First-principles data

amorphous Si₀.₆₃Sr₀.₂₁Y₀.₀₉Zr₀.₀₇O₁.₃₃₅N₀.₂₇₃
functional: r2SCAN with HSE06's shift
remark: a learned potential made the glass
calculated Tauc-plot optical bandgap: 4.61 eV
optical constant n at 633 nm: 1.734

amorphous (HfO₂)₀.₅₆₄(MgO)₀.₄₁(La₂O₃)₀.₀₂₆
functional: r2SCAN with HSE06's shift
remark: a learned potential made the glass
calculated Tauc-plot optical bandgap: 5.60 eV
optical constant n at 633 nm: 1.957

amorphous (Al₂O₃)₀.₃₃₃(MgO)₀.₅₃₃(SiO₂)₀.₁₃₃
functional: r2SCAN with HSE06's shift
remark: a learned potential made the glass
calculated Tauc-plot optical bandgap: 5.18 eV
optical constant n at 633 nm: 1.648

amorphous (Al₂O₃)₀.₄₁₉(SiO₂)₀.₅₂₉(Y₂O₃)₀.₀₅₁
functional: r2SCAN with HSE06's shift
remark: a learned potential made the glass
calculated Tauc-plot optical bandgap: 6.25 eV
optical constant n at 633 nm: 1.618

amorphous Ti85Bi15 oxide
functional: r2SCAN with HSE06's shift
remark: a learned potential made the glass
calculated Tauc-plot optical bandgap: 3.80 eV
optical constant n at 633 nm: 2.442

amorphous (La₂O₃)₀.₆₆(Al₂O₃)₀.₃₄
functional: r2SCAN with HSE06's shift
remark: a learned potential made the glass
calculated Tauc-plot optical bandgap: 5.37 eV
optical constant n at 633 nm: 1.955

amorphous (ZrO₂)₀.₆₇(HfO₂)₀.₂₅(SiO₂)₀.₀₈
functional: r2SCAN with HSE06's shift
remark: a learned potential made the glass
calculated Tauc-plot optical bandgap: 5.15 eV
optical constant n at 633 nm: 2.137

amorphous Y₀.₈₃Sr₀.₁₇O₀.₅₉₃N₀.₅₄₈
functional: r2SCAN with HSE06's shift
remark: a learned potential made the glass
calculated Tauc-plot optical bandgap: 2.62 eV
optical constant n at 633 nm: 2.337

amorphous Si56B44 oxide
functional: r2SCAN with HSE06's shift
remark: a learned potential made the glass
calculated Tauc-plot optical bandgap: 8.10 eV
optical constant n at 633 nm: 1.471

amorphous Hf₀.₅La₀.₃₉Si₀.₁₁O₁.₄₇₅N₀.₂₂
functional: r2SCAN with HSE06's shift
remark: a learned potential made the glass
calculated Tauc-plot optical bandgap: 4.20 eV
optical constant n at 633 nm: 2.102

amorphous Hf74Zr9Te17 oxide
functional: r2SCAN with HSE06's shift
remark: a learned potential made the glass
calculated Tauc-plot optical bandgap: 4.38 eV
optical constant n at 633 nm: 2.107

amorphous Nb0.54Hf0.46O2.27
functional: r2SCAN with HSE06's shift
remark: a learned potential made the glass
calculated Tauc-plot optical bandgap: 4.34 eV
optical constant n at 633 nm: 2.151

amorphous (TiO₂)₀.₆₆₇(Nb₂O₅)₀.₁₁₁(ZrO₂)₀.₂₂₂
functional: r2SCAN with HSE06's shift
remark: a learned potential made the glass
calculated Tauc-plot optical bandgap: 4.06 eV
optical constant n at 633 nm: 2.373

amorphous Zr₀.₆₄Hf₀.₁₆Al₀.₁₂Si₀.₀₈O₁.₆₃₇N₀.₂₀₂
functional: r2SCAN with HSE06's shift
remark: a learned potential made the glass
calculated Tauc-plot optical bandgap: 4.06 eV
optical constant n at 633 nm: 2.182

amorphous Sb25As5Te45Se25
functional: r2SCAN with HSE06's shift
remark: a learned potential made the glass; this method failed a lab check: Tauc gap, between like materials
calculated Tauc-plot optical bandgap: 0.841 eV

amorphous Zr30Hf28Si22Ti20 oxide
functional: r2SCAN with HSE06's shift
remark: a learned potential made the glass
calculated Tauc-plot optical bandgap: 4.47 eV
optical constant n at 633 nm: 2.060

amorphous Si₀.₅₆Ba₀.₃₄B₀.₁O₁.₀₇₃N₀.₃₅₈
functional: r2SCAN with HSE06's shift
remark: a learned potential made the glass
calculated Tauc-plot optical bandgap: 5.08 eV
optical constant n at 633 nm: 1.716

amorphous As₁₀Se₉₀ (at.%)
functional: r2SCAN with HSE06's shift
remark: a learned potential made the glass; this method failed a lab check: Tauc gap, between like materials
calculated Tauc-plot optical bandgap: 1.54 eV

amorphous Sb23Ge14Te56Se7
functional: r2SCAN with HSE06's shift
remark: a learned potential made the glass; this method failed a lab check: Tauc gap, between like materials
calculated Tauc-plot optical bandgap: 0.672 eV

amorphous Si49Hf31Al20 oxynitride with 25% N
functional: r2SCAN with HSE06's shift
remark: a learned potential made the glass
calculated Tauc-plot optical bandgap: 4.59 eV
optical constant n at 633 nm: 1.879

amorphous Si35Ge34Te31
functional: r2SCAN with HSE06's shift
remark: a learned potential made the glass; this method failed a lab check: Tauc gap, between like materials
calculated Tauc-plot optical bandgap: 0.623 eV

amorphous Si₀.₇₇Zr₀.₁₈B₀.₀₅O₁.₂₉₃N₀.₄₅₄
functional: r2SCAN with HSE06's shift
remark: a learned potential made the glass
calculated Tauc-plot optical bandgap: 4.33 eV
optical constant n at 633 nm: 1.747

amorphous (HfO₂)₀.₅₅₄(TiO₂)₀.₃₅₉(Y₂O₃)₀.₀₈₇
functional: r2SCAN with HSE06's shift
remark: a learned potential made the glass
calculated Tauc-plot optical bandgap: 4.37 eV
optical constant n at 633 nm: 2.169

amorphous Ti85Ta15 oxide
functional: r2SCAN with HSE06's shift
remark: a learned potential made the glass
calculated Tauc-plot optical bandgap: 3.99 eV
optical constant n at 633 nm: 2.417